Compound & Space group & Functional & Result & measured \\
\hline
ordered InTeBr$_{0.5}$Cl$_{0.5}$ & Pm & r²SCAN+rVV10 & density 4.88 g/cm3; E$_{compound}$ − E$_{competing}$ phases 29 meV/atom; atomization energy per atom 2.94 eV per atom & - \\
Rb2PbGeBr6 & Pc & PBE & density 3.99 g/cm3; E$_{compound}$ − E$_{competing}$ phases 3 meV/atom; atomization energy per atom 2.85 eV per atom & - \\
CoGe & P-62m & r2SCAN & density 8.09 g/cm3; E$_{compound}$ − E$_{competing}$ phases 31 meV/atom; atomization energy per atom 4.38 eV per atom; DOS at E$_F$ 0.27 per eV per atom & CoGe (Ni3Sn4 type, C2/m): density 8.24 g/cm³ (pycnometric) \\
PdPtHfS$_6$ & P3m1 & optB86b-vdW & density 6.34 g/cm3; E$_{compound}$ − E$_{competing}$ phases 38 meV/atom & - \\
Ca$_2$AgReO$_6$ & P2$_1$/c & r2SCAN & density 6.09 g/cm3; atomization energy per atom 5.38 eV per atom & - \\
NaGa(SeO3)2 & Pnma & r2SCAN & density 4.43 g/cm3; E$_{compound}$ − E$_{competing}$ phases -39 meV/atom; atomization energy per atom 3.97 eV per atom & - \\
NaLi$_2$F$_3$ & P$\bar{6}$2m & r²SCAN+rVV10 & density 2.10 g/cm3; E$_{compound}$ − E$_{competing}$ phases 163 meV/atom; atomization energy per atom 4.14 eV per atom & - \\
ordered CoGa$_{0.5}$Al$_{0.5}$ & Fm$\bar{3}$m & r2SCAN & density 7.74 g/cm3; E$_{compound}$ − E$_{competing}$ phases 2 meV/atom; atomization energy per atom 4.33 eV per atom; DOS at E$_F$ 0.21 per eV per atom & - \\
Zr2PdN & Cmcm & PBEsol & density 8.34 g/cm3; DOS at E$_F$ 0.88 per eV per atom & - \\
HfNiSb & Pnma & r2SCAN & density 11.42 g/cm3; E$_{compound}$ − E$_{competing}$ phases 108 meV/atom; atomization energy per atom 5.06 eV per atom; DOS at E$_F$ 0.48 per eV per atom & - \\
A15 Mo3Al & Pm-3n & r2SCAN & density 8.64 g/cm3; E$_{compound}$ − E$_{competing}$ phases -128 meV/atom; atomization energy per atom 5.38 eV per atom; DOS at E$_F$ 0.43 per eV per atom & density 8.2 g/cm³ \\
NbTe$_4$I & C2/c & r²SCAN+D4 & density 6.08 g/cm3; E$_{compound}$ − E$_{competing}$ phases -2 meV/atom & - \\
V3Mo3P2 & I222 & r2SCAN & density 7.64 g/cm3; E$_{compound}$ − E$_{competing}$ phases 52 meV/atom; atomization energy per atom 5.25 eV per atom; DOS at E$_F$ 0.43 per eV per atom & - \\
Li$_2$BiInS$_4$ & P2/c & r2SCAN & density 4.77 g/cm3; E$_{compound}$ − E$_{competing}$ phases 53 meV/atom; atomization energy per atom 3.40 eV per atom & - \\
Cs$_2$CaHfO$_4$ & P2$_1$/m & r2SCAN & density 5.25 g/cm3; E$_{compound}$ − E$_{competing}$ phases 59 meV/atom; atomization energy per atom 5.41 eV per atom & - \\
lithium magnesium orthophosphate & Pna2$_1$ & r²SCAN+rVV10 & density 2.52 g/cm3; E$_{compound}$ − E$_{competing}$ phases 64 meV/atom; atomization energy per atom 5.38 eV per atom & - \\
antiperovskite Ni$_3$GaC & - & r2SCAN & density 8.15 g/cm3; E$_{compound}$ − E$_{competing}$ phases 158 meV/atom; atomization energy per atom 4.95 eV per atom; DOS at E$_F$ 0.42 per eV per atom & - \\
Zr$_4$CN$_3$ & Pm$\bar{3}$m & r2SCAN & density 7.07 g/cm3; E$_{compound}$ − E$_{competing}$ phases 5 meV/atom; atomization energy per atom 7.33 eV per atom; DOS at E$_F$ 0.29 per eV per atom & - \\
WP & P63/mmc & r2SCAN & density 12.35 g/cm3; atomization energy per atom 6.02 eV per atom; DOS at E$_F$ 0.354 per eV per atom & WP (MnP-type, Pnma): density 12.3 g/cm³ \\
NaZn2GaTe4 & I-42m & r²SCAN+rVV10 & density 4.96 g/cm3; E$_{compound}$ − E$_{competing}$ phases 59 meV/atom; atomization energy per atom 2.75 eV per atom & - \\
FeIn2GaTe4 & C2 & r²SCAN+rVV10 & density 6.05 g/cm3; E$_{compound}$ − E$_{competing}$ phases 166 meV/atom; atomization energy per atom 3.11 eV per atom & - \\
LiIn & Pm$\bar{3}$m & PBEsol & density 5.42 g/cm3; DOS at E$_F$ 0.29 per eV per atom & LiIn (Fd-3m): density 5.158 g/cm³ (single crystal, 293 K) \\
Cs$_2$Ca$_2$W$_3$O$_{12}$ & P2$_1$3 & r2SCAN & density 4.66 g/cm3; E$_{compound}$ − E$_{competing}$ phases 21 meV/atom; atomization energy per atom 6.01 eV per atom & - \\
Li$_5$MgGaAl & R3m & r2SCAN & density 1.89 g/cm3; E$_{compound}$ − E$_{competing}$ phases 30 meV/atom; atomization energy per atom 2.17 eV per atom; DOS at E$_F$ 0.33 per eV per atom & - \\
LuSbO$_3$ & P4/nmm & r²SCAN+rVV10 & density 8.11 g/cm3; atomization energy per atom 5.86 eV per atom & - \\
NaMgH3 & Pnma & r²SCAN+rVV10 & density 1.54 g/cm3; E$_{compound}$ − E$_{competing}$ phases -21 meV/atom; atomization energy per atom 2.30 eV per atom & - \\
CsRb$_2$VO$_4$ & I$\bar{4}$2m & r2SCAN & density 3.99 g/cm3; E$_{compound}$ − E$_{competing}$ phases 43 meV/atom; atomization energy per atom 4.59 eV per atom & - \\
Cs2MoAs2 & R-3 & r2SCAN & density 4.96 g/cm3; E$_{compound}$ − E$_{competing}$ phases 246 meV/atom; atomization energy per atom 2.82 eV per atom; DOS at E$_F$ 0.71 per eV per atom & - \\
CdSn2F6 & P1 & r2SCAN & density 5.46 g/cm3; E$_{compound}$ − E$_{competing}$ phases 9 meV/atom; atomization energy per atom 3.86 eV per atom & - \\
KNaCl2 & P4/mmm & r²SCAN+rVV10 & density 2.08 g/cm3; E$_{compound}$ − E$_{competing}$ phases 54 meV/atom; atomization energy per atom 3.33 eV per atom & Na0.5K0.5Cl (alloy, Fm-3m): density 2.0538 g/cm³ (X-ray density from lattice constant) \\
Ra$_2$Pd$_2$Hg & Immm & r2SCAN & density 9.72 g/cm3; E$_{compound}$ − E$_{competing}$ phases 51 meV/atom; atomization energy per atom 2.80 eV per atom; DOS at E$_F$ 0.65 per eV per atom & - \\
Cs$_2$SrCdBr$_6$ & P$\bar{3}$m1 & r2SCAN & density 4.01 g/cm3; E$_{compound}$ − E$_{competing}$ phases 22 meV/atom; atomization energy per atom 3.10 eV per atom & - \\